First-principles data

La-substituted AlN in the layered hexagonal phase, kept flat, with La at 8.33% cation-site occupancy, wz (0001) in-plane lattice, ε_∥ = 0%, 1 SQS, Al44La4N48 / r²SCAN+rVV10 (remark: not checked against measurements) / film energy relative to the wurtzite-type film: 445.9 meV per formula unit
B-substituted GaN in the layered hexagonal phase, kept flat, with B at 8.33% cation-site occupancy, wz (0001) in-plane lattice, ε_∥ = +1%, 1 SQS, Ga44B4N48 / HSE06 on r²SCAN+rVV10 geometries (remark: not checked against measurements) / film energy relative to the wurtzite-type film: 444.5 meV per formula unit
Ga-substituted Al0.67Sc0.33N in the layered hexagonal phase, kept flat, with Ga at 16.7% cation-site occupancy, wz (0001) in-plane lattice, ε_∥ = +2%, 1 SQS, Al24Sc16Ga8N48 / DFT (LDA) (remark: not checked against measurements) / film energy relative to the wurtzite-type film: 114.8 meV per formula unit
Lu-substituted AlN in the layered hexagonal phase, kept flat, with Lu at 33.3% cation-site occupancy, wz (0001) in-plane lattice, ε_∥ = -1%, 1 SQS, Al32Lu16N48 / r²SCAN+rVV10 (remark: not checked against measurements) / film energy relative to the wurtzite-type film: 385.2 meV per formula unit
AlN, layered hexagonal structure, planar layers (constrained), ε_xx = ε_yy = -1% referred to the wurtzite phase's (0001) plane / RPA@r²SCAN on r²SCAN+rVV10 geometries (remark: not checked against measurements) / film energy relative to the wurtzite-type film: 517.4 meV per formula unit
Sc-substituted AlN in the layered hexagonal phase, kept flat, with Sc at 16.7% cation-site occupancy, wz (0001) in-plane lattice, ε_∥ = +2%, 1 SQS, Al40Sc8N48 / DFT (PBEsol) (remark: not checked against measurements) / film energy relative to the wurtzite-type film: 157.7 meV per formula unit
B-substituted GaN in the layered hexagonal phase, kept flat, with B at 16.7% cation-site occupancy, wz (0001) in-plane lattice, ε_∥ = -3%, 1 SQS, Ga40B8N48 / HSE06 on r²SCAN+rVV10 geometries (remark: not checked against measurements) / film energy relative to the wurtzite-type film: 424.8 meV per formula unit
La-substituted GaN in the layered hexagonal phase, kept flat, with La at 16.7% cation-site occupancy, wz (0001) in-plane lattice, ε_∥ = -3%, 1 SQS, Ga40La8N48 / HSE06 on r²SCAN+rVV10 geometries (remark: not checked against measurements) / film energy relative to the wurtzite-type film: 408.9 meV per formula unit
B-substituted Al0.67Sc0.33N in the layered hexagonal phase, kept flat, with B at 16.7% cation-site occupancy, wz (0001) in-plane lattice, ε_∥ = +3%, 1 SQS, Al24Sc16B8N48 / DFT (LDA) (remark: not checked against measurements) / film energy relative to the wurtzite-type film: 156.7 meV per formula unit
GaN, layered hexagonal structure, planar layers (constrained), ε_xx = ε_yy = -3% referred to the wurtzite phase's (0001) plane / HSE06 on r²SCAN+rVV10 geometries (remark: not checked against measurements) / film energy relative to the wurtzite-type film: 696.8 meV per formula unit
Gd-substituted AlN in the layered hexagonal phase, kept flat, with Gd at 16.7% cation-site occupancy, wz (0001) in-plane lattice, ε_∥ = -2%, 1 SQS, Al40Gd8N48 / DFT (r2SCAN) (remark: not checked against measurements) / film energy relative to the wurtzite-type film: 542.1 meV per formula unit
Sc-substituted GaN in the layered hexagonal phase, kept flat, with Sc at 8.33% cation-site occupancy, wz (0001) in-plane lattice, ε_∥ = +3%, 1 SQS, Ga44Sc4N48 / DFT (PBEsol) (remark: not checked against measurements) / film energy relative to the wurtzite-type film: 348.8 meV per formula unit
B-substituted Al0.75Sc0.25N in the layered hexagonal phase, kept flat, with B at 8.33% cation-site occupancy, wz (0001) in-plane lattice, ε_∥ = -3%, 1 SQS, Al32Sc12B4N48 / HSE06 on r²SCAN+rVV10 geometries (remark: not checked against measurements) / film energy relative to the wurtzite-type film: 340.9 meV per formula unit
Ga-substituted Al0.75Sc0.25N in the layered hexagonal phase, kept flat, with Ga at 8.33% cation-site occupancy, wz (0001) in-plane lattice, ε_∥ = +3%, 1 SQS, Al32Sc12Ga4N48 / DFT (LDA) (remark: not checked against measurements) / film energy relative to the wurtzite-type film: 88.1 meV per formula unit
layered hexagonal (held flat) GaN with B on 4.17% of the cation sites, clamped to the wurtzite phase's (0001) plane at -1% biaxial strain, one quasi-random Ga46B2N48 cell / DFT (r2SCAN) (remark: not checked against measurements) / film energy relative to the wurtzite-type film: 566.6 meV per formula unit
Y-substituted GaN in the layered hexagonal phase, kept flat, with Y at 8.33% cation-site occupancy, wz (0001) in-plane lattice, ε_∥ = +1%, 1 SQS, Ga44Y4N48 / HSE06 on r²SCAN+rVV10 geometries (remark: not checked against measurements) / film energy relative to the wurtzite-type film: 462.8 meV per formula unit
Mg-substituted ZnO in the layered hexagonal phase, kept flat, with Mg at 50% cation-site occupancy, wz (0001) in-plane lattice, ε_∥ = -3%, 1 SQS, Zn24Mg24O48 / r²SCAN+rVV10 (remark: not checked against measurements) / film energy relative to the wurtzite-type film: 372.0 meV per formula unit
Mg-substituted ZnO in the layered hexagonal phase, kept flat, with Mg at 16.7% cation-site occupancy, wz (0001) in-plane lattice, ε_∥ = -1%, 1 SQS, Zn40Mg8O48 / DFT (LDA) (remark: not checked against measurements) / film energy relative to the wurtzite-type film: 296.2 meV per formula unit
layered hexagonal (held flat) GaN with Sc on 50% of the cation sites, clamped to the wurtzite phase's (0001) plane at 0% biaxial strain, one quasi-random Ga24Sc24N48 cell / DFT (PBEsol) (remark: not checked against measurements) / film energy relative to the wurtzite-type film: 157.8 meV per formula unit
Ga-substituted Al0.75Sc0.25N in the layered hexagonal phase, kept flat, with Ga at 16.7% cation-site occupancy, wz (0001) in-plane lattice, ε_∥ = +2%, 1 SQS, Al28Sc12Ga8N48 / DFT (r2SCAN) (remark: not checked against measurements) / film energy relative to the wurtzite-type film: 215.9 meV per formula unit
layered hexagonal AlN alloyed with Ca and Si (8.33% and 8.33% of the cation sublattice, respectively), flat layers imposed, wz (0001) in-plane lattice, ε_∥ = 0%, 1 SQS, Al40Ca4Si4N48 / DFT (r2SCAN) (remark: not checked against measurements) / film energy relative to the wurtzite-type film: 472.4 meV per formula unit
La-substituted Al0.75Sc0.25N in the layered hexagonal phase, kept flat, with La at 8.33% cation-site occupancy, wz (0001) in-plane lattice, ε_∥ = -2%, 1 SQS, Al32Sc12La4N48 / DFT (LDA) (remark: not checked against measurements) / film energy relative to the wurtzite-type film: 425.7 meV per formula unit
Mg-substituted ZnO in the layered hexagonal phase, kept flat, with Mg at 66.7% cation-site occupancy, wz (0001) in-plane lattice, ε_∥ = +1%, 1 SQS, Mg32Zn16O48 / r²SCAN+rVV10 (remark: not checked against measurements) / film energy relative to the wurtzite-type film: 78.5 meV per formula unit
Gd-substituted AlN in the layered hexagonal phase, kept flat, with Gd at 8.33% cation-site occupancy, wz (0001) in-plane lattice, ε_∥ = -2%, 1 SQS, Al44Gd4N48 / HSE06 on r²SCAN+rVV10 geometries (remark: not checked against measurements) / film energy relative to the wurtzite-type film: 574.5 meV per formula unit